Calculated properties

At the HSE06 level, a boron–manganese defect pair (B_Ga–Mn_Ga) in gallium nitride (charge 0, spin 2, about C1 symmetry, nucleus: Ga with 4 N at 1.95 to 1.96 Å, 3.18 Å from the atom with the most spin) (remark: the isotropic part lacks core polarization) shows an isotropic hf interaction constant a of ⁶⁹Ga of 12.9 MHz and a ⁶⁹Ga anisotropic hyperfine parameter b (A∥ = a + 2b) of 0.72 MHz.
According to RPBE-D3(0) on r2SCAN+rVV10 geometries, one Br atom on free-standing graphene with a divacancy whose 4 rim atoms are replaced by N and O in turn (remark: barely checked against measurements) has an E(host) + E(free atom) − E(host + atom) at the lowest-energy site of 0.98 eV, an adsorption energy referenced to ½ Br2, at the deepest site of 0.13 eV and a deepest-site energy referenced to an adatom on the defect-free sheet of -0.18 eV.
At the binary-encounter-Bethe (BEB) theory on G0W0 levels//ωB97X-D3(BJ) level, gaseous NbF5(NMe3) (name: pentafluoro(trimethylamine)niobium) (remark: not checked against measurements) shows a total cross section for ionization by electron impact at 100 eV of 20.1 Å², a total cross section for ionization by electron impact at 200 eV of 17.6 Å², a total cross section for ionization by electron impact at 500 eV of 11.1 Å² and a total cross section for ionization by electron impact at 1000 eV of 6.97 Å².
According to PBE0-D3(BJ)/SMD//B3LYP-D4, the SiH(SiH3)2-H + H2O2 reaction (aqueous Si-H oxidation, cluster model of Si) (multistep oxidation, 1 extra explicit water, 1 M etchant) (remark: this method missed its lab check; the change with temperature is unreliable) has a per-bond log10 TST rate (rate in s⁻¹) for 1 M etchant at T = 80 °C of -10.0.